5-layer WS2 with AbA BaB AcA BaB AbA stacking, sites lettered from the bottom, anions in capitals; r2SCAN+rVV10; out-of-plane distance between the interfacial atomic planes of layers 1 and 2 from the bottom: 3.135 Å; out-of-plane distance between the interfacial atomic planes of layers 2 and 3 from the bottom: 3.118 Å; out-of-plane distance between the interfacial atomic planes of layers 3 and 4 from the bottom: 3.118 Å; out-of-plane distance between the interfacial atomic planes of layers 4 and 5 from the bottom: 3.135 Å